First-principles data

Compound & Space group & Case & Functional & Remark & Result \\
\hline
am-InGaZnO4 & - & O atom (neighbours Ga at 1.87 Å (which has 4 O), Ga at 1.92 Å (4 O), In at 2.11 Å (5 O); 2.56 Å from the defect) at an O vacancy (charge +2; the missing O was bonded to 2 In and 2 Ga; nearest metals Ga at 2.2 Å, In at 2.3 Å, Ga at 2.3 Å, In at 2.7 Å and Zn at 3.0 Å) & r2SCAN ΔSCF & not checked against measurements; a learned potential made the glass; includes a lasting rearrangement of the glass; without the cell's charged background, about 0.2 eV higher per unit of positive charge & XPS chemical shift ΔEb of the O 1s level relative to its mean in the defect-free film 0.72 eV \\
breakdown of Al(CH3)Br2 already adsorbed on molybdenum (321) into AlBr2* and CH3* & - & - & RPBE//rev-vdW-DF2 & only an estimate, as no saddle converged; a reactant or product has no intact minimum & transition-state energy relative to the gas-phase reactant -0.35 eV \\
BaRh2Si2 & P21/c & r2SCAN structure, axes b < c < a & r²SCAN & - & resistivity scaling figure of merit ρλ (constant-λ approximation, from orientation-averaged σ) 35.1 ×10⁻¹⁶ Ω m² \\
interstitial O in amorphous In-Zn oxide (In:Zn = 1:2) & - & at a site where it rests at charge 0 as a peroxide ion, with O bonded to Zn at 1.94 Å, In at 2.29 Å, In at 2.55 Å, and O bonded to Zn at 1.99 Å, In at 2.18 Å, Fermi level at the conduction band minimum, against ½O2 & DD-PBE0 & a learned potential made the glass; not checked against measurements, and a related check on crystals missed; one site in one model & ΔEf (charge 0) 0.97 eV; ΔEf (charge -2) -1.92 eV \\